{"formula": "wurtzite zinc monoxide", "case": "+2.4% biaxial strain in the (0001) plane", "expt.": "unstrained ZnO (wurtzite, P63mc): electron mass 0.28 m_e (isotropic)", "xc": "r²SCAN", "electron band mass [m₀]": 0.19}
{"formula": "LiO3Br", "sg": "R3m", "xc": "PBE+D3", "electron band mass [m₀]": 1.75}
{"formula": "antifluorite sodium monoxide", "xc": "PBE+D3", "electron band mass [m₀]": 0.33}
{"formula": "zinc blende gallium monophosphide", "sg": "F4̄3m, No. 216", "case": "+1.5% biaxial strain in the (001) plane, other dimensions held", "expt.": "GaP (F-43m): electron mass 0.25 m_e (n-type, cyclotron mass, B along [100], pulsed-field cyclotron resonance)", "xc": "rSCAN", "remark": "doubtful: the k-points may have missed a band edge, or a crossing of bands", "electron band mass [m₀]": 0.31}
{"formula": "ZrSiC₂", "sg": "P3m1, No. 156", "xc": "r²SCAN", "remark": "doubtful", "electron band mass [m₀]": 0.26}
{"formula": "half-Heusler ScNiSb", "sg": "F4̄3m, No. 216", "xc": "WC", "remark": "doubtful: the gap is so narrow that the bands may be inverted", "electron band mass [m₀]": 0.82}
{"formula": "calcium magnesium nitride", "sg": "P3̄m1, No. 164", "xc": "r²SCAN", "electron band mass [m₀]": 0.25}
{"formula": "cubic aluminium arsenide", "expt.": "electron mass 0.35 m_e (zincblende, 300 K)", "xc": "GGA-PBEsol", "electron band mass [m₀]": 0.31}
{"formula": "cubic potassium metatantalate", "expt.": "electron mass 0.8 m_e (perovskite, density-of-states, Seebeck coefficient)", "xc": "LDA", "electron band mass [m₀]": 0.38}
{"formula": "BaCu₂Se₂", "sg": "I4/mmm, No. 139", "case": "-1% biaxial strain in the (001) plane", "xc": "r²SCAN", "electron band mass [m₀]": 0.25}
{"formula": "B1 calcium monoselenide", "xc": "LDA", "electron band mass [m₀]": 0.36}
{"formula": "Li2CN2", "sg": "I4/mmm", "case": "+1.5% biaxial strain in the (001) plane", "xc": "GGA-PBEsol", "electron band mass [m₀]": 0.77}